First-principles data

## cubic NbRhNi4 [F-43m, No. 216], palladium-on-rhodium substitution, 1 in 4
LDA results
electronic DOS in a window of about ±0.4 eV centered on the Fermi energy: 1.145 states/eV per atom